Computed values

LAK on r2SCAN geometries run on amorphous InGaZnO4 with a low mass density of 4.75 g cm⁻³, O atom (bonded to 1 In and 2 Ga; 3.77 Å from the defect) at interstitial H (charge +1; as a hydroxyl; nearest metals Zn at 2.4 Å, In at 2.5 Å, Zn at 2.6 Å, Ga at 3.3 Å and Ga at 3.7 Å) (remark: such values missed their lab check; a learned potential made the glass) finished: electric quadrupole coupling constant C_Q of the O-17 nucleus = 5.53 MHz